Within r2SCAN, Cs3MgF5 (001) (P4/mmm, tetragonal) is found to have an adsorption energy of H2O calculated with this run's functional of -0.93 eV.
The (010) surface of Li2PdBr4 (Cmce) was studied in r2SCAN+rVV10, where its adsorption energy of H2O calculated with this run's functional equals -0.69 eV.